First-principles data

ZnCd3S4 (P-43m), P-43m order by PBE => lattice constant a 5.808 Å, density 4.500 g/cm³, mean distance to the nearest neighbour 2.449 Å
AuNi₂Sn (P4/mmm), (001)-plane biaxial strain: +1.2% by PBE => lattice constant a 4.185 Å, lattice constant c 3.431 Å, density 11.97 g/cm³, mean distance to the nearest neighbour 2.706 Å, shortest distance from Au to its first shell of neighbours 2.706 Å, longest distance from Au to its first shell of neighbours 2.959 Å
pyrochlore Bi₂O₇Sn₂ (Fd-3m) by PBE => lattice constant a 10.75 Å, density 8.206 g/cm³, mean distance to the nearest neighbour 2.159 Å, shortest distance from Bi to its first shell of neighbours 2.327 Å, longest distance from Bi to its first shell of neighbours 2.621 Å
AgGaRe₂ (P4/mmm) by r²SCAN => lattice constant a 2.990 Å, lattice constant c 6.687 Å, density 15.28 g/cm³, mean distance to the nearest neighbour 2.635 Å, shortest distance from Ga to its first shell of neighbours 2.570 Å, longest distance from Ga to its first shell of neighbours 2.570 Å